DFT results

Compound; Space group; System; Functional; Remark; Formation energy [eV]
AlGa₅NP₅; #6; neutral missing P atom (VP) (site 5 of 5), 24-atom supercell, referenced to the pure elements; r2SCAN; -; 3.5
Si; #11; neutral monovacancy (VSi) (site 3 of 9), 36-atom supercell, referenced to the pure elements; HSE06; doubtful: the cell, or its vacuum, may be too small for this result; 3.1
Be₂Cd₂S₇Zn₃; #8; neutral missing S atom (VS) (next to 1 Be, 1 Cd and 2 Zn), 42-atom supercell, referenced to the pure elements; r2SCAN+D3(BJ); -; 3.8
Sn2Ge7C3; Cm; neutral Ge vacancy (site 2 of 7), 48-atom cell, from the pure elements; MACE-MPA-0 (machine-learned potential); -; 1.0